DFT results

Ta3C2S (R3m) | r²SCAN with spin-orbit coupling | r2SCAN mean spin splitting at EF 88 meV